First-principles data

Task: estimate the r2SCAN result for YAg (Pm-3m).
Answer: magnetic moment per atom 0.00 μB/atom

Q: What does r2SCAN give for tetragonal Ba3LaAu4 intermetallic (P4/mmm)?
A: The magnetic moment per atom is 0.00 μB/atom.

Q: What does r2SCAN give for hexagonal niobium manganese germanide NbMnGe (P-62m)?
A: The theoretical density is 7.93 g/cm^3, the energy relative to competing phases is -58 meV atom⁻¹, the E_coh is 4.95 eV per atom and the electronic DOS g(E_F) is 0.57 per eV per atom.

Task: estimate the r2SCAN result for the (011) orthorhombic AgHgTeF surface (Pmma) (remark: perhaps lowered by a distortion).
Answer: E_surf 0.14 J/m^2